Calculated properties

compound; system; theory; remark; E_F relative to the CB edge (undoped host, rigid bands, equal number of added electrons) [eV]; g(E_F) of the undoped host in the rigid-band model at equal electron concentration [per eV per cm³]
Si-substituted BAs (F-43m, 1.56% Si occupancy on the B site, 5.7×10²⁰ cm⁻³); neutral dopants on a regular lattice, r2SCAN cell of the dopant-free crystal, SOC off; TASK on r²SCAN geometries; not checked against measurements; 0.205; 4.4e+21